{"formula": "CH₃I/ZrSi₂(021) (c < a < b setting, Si-terminated)", "xc": "rev-vdW-DF2", "minimum adsorbate–surface I–Zr distance [Å]": 3.01, "minimum adsorbate–surface I–Si distance [Å]": 3.13, "C–H bond distance in the adsorbate [Å]": 1.09, "C–I bond distance in the adsorbate [Å]": 2.22}